Simulation summary

compound & symmetry & case & method & remark & result \\
\hline
FeAl & Pm-3m & - & BEEF-vdW & without LO-TO splitting & top zone-centre optical mode 349 cm^-1 \\
Pd5Ag3 & Cmmm & +1.6% uniaxial deformation along [010] & DFT (r2SCAN) & - & lowest ω_opt(Γ) (< 0 if imaginary) 87.43 cm^-1 \\
LaAuO2 & R-3m & - & PBEsol+D3(BJ) & - & lowest ω_opt(Γ) (< 0 if imaginary) 81.83 cm^-1 \\
Y3Au2In & P4/mmm & (100)-plane biaxial strain: -1% & DFT-PBEsol & - & density of states N(E) averaged over approximately EF ± 0.2 eV 0.671 states/eV per atom; energy relative to the unstrained structure 1.290 meV atom⁻¹; mean in-plane stress σ∥ (positive = tensile) -0.952 GPa \\
Pt4Ni & I4/m & - & hybrid DFT (HSE06) & doubtful: a reported test of magnetic order or of stability may not show what is said of it & highest Γ-point phonon frequency of the simulation cell 199.6 cm^-1 \\
NaScGeBr3Cl3 & P1 & - & LC-ωPBE & - & theoretical min. direct gap 9.108 eV \\
LaRu2B2 & I4/mmm & - & DFT (r2SCAN) & - & ΔHf -0.53 eV atom⁻¹ \\
SnF4 & I41md & - & DFT (r2SCAN) & - & static dielectric constant ε0 8.6 \\
B2S2O9 & C2 & - & rVV10 & without LO-TO splitting & top zone-centre optical mode 1362 cm^-1 \\
LiLa2NbO6 & P21/c & - & WC & - & atomic volume 12.7 Å^3/atom \\
TeAsF & P3m1 & - & r2SCAN+D3(BJ) & - & hole effective mass (harmonic mean over directions) 0.544 m_e \\
LiPr2O3H & Immm & - & DFT (r2SCAN) & - & highest spin magnetic moment among all atomic sites 1.902 Bohr magnetons \\